Computed values

Calculations on chalcopyrite silver selenogallate (space group I-42d) with r2SCAN yield a ΔE for loss of solid elemental Se of 0.78 eV per Se atom and a weight loss as selenium in the first decomposition step of 23.5 %.